* Co3 O5 Zr1 (space group P2₁/c): r2SCAN+U largest atomic moment 2.59 μB, magnetisation 0.00 T, lead of parallel spins over the best other order -52 meV per magnetic atom
* YPtTiTe5 (space group P1): r2SCAN+rVV10 (remark: the magnetic order is undecided) largest atomic moment 0.52 μB, magnetisation 0.01 T, size of the spin polarisation at Fermi level 38 %
* Cr1 Mn3 O6 (space group Ia3̄): r2SCAN largest atomic moment 3.28 μB, magnetisation 0.00 T, lead of parallel spins over the best other order -16 meV per magnetic atom
* Ge1 Mo1 V8 (space group P2/m): r2SCAN (remark: the magnetic order is undecided) largest atomic moment 0.22 μB, magnetisation 0.03 T, size of the spin polarisation at Fermi level 5 %, lead of parallel spins over the best other order 0.0 meV per magnetic atom
* Ga1 In1 O6 V2 (space group Pna2₁): r2SCAN+U largest atomic moment 1.46 μB, magnetisation 0.00 T, lead of parallel spins over the best other order -18 meV per magnetic atom
* Ba4 Ir2 O12 Ti1 (space group R3̄m): r2SCAN (remark: the magnetic order is undecided) largest atomic moment 0.96 μB, magnetisation 0.00 T
* F2 Ru3 S5 (space group Pca2₁): r2SCAN+rVV10 (remark: the magnetic order is undecided) largest atomic moment 1.19 μB, magnetisation 0.00 T, size of the spin polarisation at Fermi level 0.00 %, lead of parallel spins over the best other order 0.0 meV per magnetic atom
* Hf3O4 (space group P-6m2): r2SCAN (remark: the magnetic order is undecided) largest atomic moment 0.21 μB, magnetisation 0.19 T, size of the spin polarisation at Fermi level 5 %
* Ti2ReO6 (space group P21/c): r2SCAN+U largest atomic moment 1.29 μB, magnetisation 0.00 T, lead of parallel spins over the best other order -126.6 meV per magnetic atom
* Hf1 Mn1 Mo2 (space group P1): r2SCAN (remark: the magnetic order is undecided) largest atomic moment 4.14 μB, magnetisation 0.00 T, size of the spin polarisation at Fermi level 0.00 %, lead of parallel spins over the best other order -221 meV per magnetic atom
* MgNiFeGaO5 (space group Cm): r2SCAN+U largest atomic moment 3.66 μB, magnetisation 0.25 T, lead of parallel spins over the best other order -132 meV per magnetic atom
* Fe2 P4 Ru1 (space group Pmn2₁): r2SCAN+rVV10 largest atomic moment 1.01 μB, magnetisation 0.00 T, size of the spin polarisation at Fermi level 0.00 %, lead of parallel spins over the best other order -48.5 meV per magnetic atom